Calculated properties

The ligand transfer F* + SiH2Cl2 → Cl* + SiH2FCl, which hands Cl to a top Li atom (originally bonded to 5 F) on LiF (100) (1.18 nm² cell) was studied in rev-vdW-DF2//r2SCAN+rVV10 (remark: not checked against measurements), where its adsorption energy E_ads prior to reaction, with negative values for exothermic adsorption equals -0.25 eV, its reaction energy from the separated reactants to the separated products equals -0.05 eV, its ΔE from separated reactants to adsorbed products, prior to desorption equals -0.38 eV and its E_des(product) equals 0.32 eV.